Simulation summary

| formula | symmetry | method | calculated band gap [eV] |
|---|---|---|---|
| orthorhombic Hg4SeS3 | Cmmm | hybrid DFT (HSE06) | 0.00 |
| monoclinic SeBr3 | Cm | HSE06+D3 | 2.30 |